{"compound": "hexagonal Al1 C1 Nb1 Ti1(11-20) slab", "space_group": "P-6m2, no. 187", "system": "film thickness 4.6 Å", "method": "PBE", "average nearest-neighbor distance ⟨dNN⟩ [Å]": 2.238, "distance between the top and bottom atomic planes of the slab [Å]": 3.015, "smallest interatomic separation [Å]": 2.018}
{"compound": "TaNbAsP", "space_group": "Imm2", "system": "(100) surface, 5.0 Å film", "method": "LDA", "average nearest-neighbor distance ⟨dNN⟩ [Å]": 2.461, "distance between the top and bottom atomic planes of the slab [Å]": 3.601, "smallest interatomic separation [Å]": 2.338}
{"compound": "wurtzite GaSb", "space_group": "P63mc", "system": "(10-10) surface, 15.2 Å film", "method": "PBE", "average nearest-neighbor distance ⟨dNN⟩ [Å]": 2.664, "distance between the top and bottom atomic planes of the slab [Å]": 13.22, "smallest interatomic separation [Å]": 2.605}
{"compound": "GeBi2Te4", "space_group": "R-3m", "system": "sheet, 2 layers", "method": "rev-vdW-DF2", "average nearest-neighbor distance ⟨dNN⟩ [Å]": 3.042, "thickness excluding van der Waals radii [Å]": 24.93, "mean interlayer spacing ⟨d⟩ [Å]": 13.88}